DFT results

reaction AsBr2(g) + e⁻ → AsBr⁺(g) + Br(g) + 2e⁻ | CCSD(T)//ωB97X-D3(BJ) (remark: not checked against measurements) | 0 K thermochemical threshold energy: 11.23 eV
polar orthorhombic (Pca21) Hf0.5Zr0.5O2 with Ca on 3.12% of the cation sites and compensating vacancies on 1.56% of the O sites, (001) film at -3% biaxial strain, one quasi-random Zr16Hf15CaO63 cell, uniform polarization reversal through the tetragonal structure | r2SCAN+rVV10 | average displacement of the anions with respect to the cations: 0.567 angstrom | path-averaged effective charge of an anion: -2.07 e